Co (cobalt), (111)-oriented film, ~8 Å thick, outermost Co replaced by Pd
functional: PW91
magnetic moment per atom: 0.95 μ_B/atom

Fe2SnSi (P-6m2)
functional: LAK
magnetic moment per atom: 1.10 μ_B/atom

CoPtPd4Ni2 (R3m)
functional: DFT-LDA
magnetic moment per atom: 0.53 μ_B/atom

Ti2MoWC2N2 (Pm)
functional: DFT (PBEsol)
magnetic moment per atom: 0.08 μ_B/atom

CeAgCuGe2(100) surface (I-4m2), 4.2 Å slab
functional: DFT (PBE)
magnetic moment per atom: 0.17 μ_B/atom

Ni2MnGa, (100)-oriented film, film thickness ca. 8 Å, Miller indices {110} in the underlying tetragonal lattice, Re substitution at the outermost Mn positions
functional: DFT (r2SCAN)
magnetic moment per atom: 0.82 μ_B/atom

bcc iron(111) surface, 4.0 Å slab
functional: DFT (PBEsol)
magnetic moment per atom: 2.61 μ_B/atom

CrPt3Se8 (P2/m), sheet, 1 layer
functional: hybrid DFT (HSE06)
magnetic moment per atom: 0.20 μ_B/atom

CoCu (P-6m2), (11-20) surface, 6.1 Å film
functional: WC
magnetic moment per atom: 0.85 μ_B/atom

TiSi2, (001) film, about 7 Å thick, with V for the outermost Si
functional: WC
magnetic moment per atom: 0.22 μ_B/atom

AuCuFe2Bi2(001) surface (P-4m2), 15.2 Å slab
functional: DFT (PBEsol)
magnetic moment per atom: 0.91 μ_B/atom

Mn2SeSO8 (Amm2)
functional: DFT-LDA
magnetic moment per atom: 0.83 μ_B/atom

Co3Ir(0001) surface (P6_3/mmc), 6.2 Å slab
functional: DFT (PBE)
magnetic moment per atom: 1.35 μ_B/atom

L10 NiFe(101) surface, 12.3 Å slab
functional: DFT (PBEsol)
magnetic moment per atom: 1.67 μ_B/atom

CuCrSe2 (copper chromium diselenide) (R3m)
functional: DFT (r2SCAN)
magnetic moment per atom: 0.75 μ_B/atom

MnRhP4(110) surface (P2/m), 9.7 Å slab
functional: DFT (r2SCAN)
magnetic moment per atom: 0.17 μ_B/atom

La3GdPt4Bi4 (P-43m)
functional: PW91+U
magnetic moment per atom: 0.59 μ_B/atom

FePt2Ni (Pmmm)
functional: DFT (PBEsol)
magnetic moment per atom: 1.03 μ_B/atom

Cr2Br5Cl, 2D sheet
functional: DFT (PBE)
magnetic moment per atom: 0.75 μ_B/atom

GeNi2O4 (Fd-3m)
functional: DFT (PBE)
magnetic moment per atom: 0.57 μ_B/atom

RuCoNi(001) surface (P2_1/m), 12.3 Å slab
functional: r2SCAN+rVV10
magnetic moment per atom: 1.07 μ_B/atom

Mn2ZnS3(001) surface (Immm), 5.3 Å slab
functional: DFT (PBEsol)
remark: not the ground state
magnetic moment per atom: 1.53 μ_B/atom

RhCo2NiAl4 (P4/mmm)
functional: DFT-LDA
magnetic moment per atom: 0.06 μ_B/atom

Ni2AuAg(010) surface (C2/m), 6.9 Å slab
functional: DFT-LDA
magnetic moment per atom: 0.26 μ_B/atom

MnPd2Li(110) surface (Fm-3m), 8.5 Å slab
functional: DFT (r2SCAN)
magnetic moment per atom: 1.19 μ_B/atom

CsVBr3 (P6_3/mmc)
functional: DFT (PBE)
remark: not the ground state
magnetic moment per atom: 0.60 μ_B/atom

PtNi3(110) surface (C2/m), 8.8 Å slab
functional: DFT (PBE)
magnetic moment per atom: 0.65 μ_B/atom

FeCo2Ni(110) surface (P4/mmm), 6.9 Å slab
functional: DFT-LDA
magnetic moment per atom: 1.67 μ_B/atom

VO2 (vanadium dioxide), (100)-oriented film, ~9 Å thick, outermost O replaced by Se
functional: DFT (r2SCAN)
magnetic moment per atom: 0.39 μ_B/atom

CeRu2Si2(100) surface (I4/mmm), 6.2 Å slab
functional: DFT (PBEsol)
magnetic moment per atom: 0.04 μ_B/atom

TiCrSb2 (P-3m1), (10-10) surface, 10.5 Å film
functional: PW91
magnetic moment per atom: 0.68 μ_B/atom

ScMnNi2P2(010) surface (Pmc2_1), 13.7 Å slab
functional: DFT (PBE)
magnetic moment per atom: 0.51 μ_B/atom